orthorhombic Pd<sub>2</sub>Ru<sub>3</sub>Ta<sub>3</sub> [Pmmm, no. 47] (-1.5% biaxial strain in the (100) plane) was studied in DFT-r2SCAN, where its a-axis lattice constant equals 3.925 angstrom, its lattice parameter b equals 3.893 angstrom, its c lattice constant equals 7.924 angstrom, its theoretical density equals 14.52 g cm⁻³, its mean nearest-neighbor separation equals 2.703 angstrom and its shortest bond length from Ta to its first coordination sphere equals 2.648 angstrom.
cubic titanium monophosphide [Fm-3m, no. 225] was studied in DFT-PBEsol, where its elastic modulus C<sub>44</sub> equals 55.70 GPa, its ν<sub>VRH</sub> equals 0.258, its speed of sound (longitudinal, polycrystalline) equals 7.781 km s⁻¹, its v<sub>t</sub> (polycrystal) equals 4.443 km s⁻¹ and its Θ<sub>D</sub> (elastic) equals 595.7 K.
Within DFT-r2SCAN, BiInCl6 [R-3] is found to have a ΔE<sub>f</sub> of -1.21 eV atom⁻¹.
tetragonal FeRhSr<sub>2</sub>Ge<sub>2</sub> [P-4m2, no. 115] was studied in DFT-PBEsol, where its theoretical density equals 5.937 g cm⁻³, its mean nearest-neighbor separation equals 2.673 angstrom, its a-axis lattice constant equals 4.174 angstrom, its c lattice constant equals 7.692 angstrom and its average nearest-neighbor distance at the 4-coordinate Ge site equals 2.422 angstrom.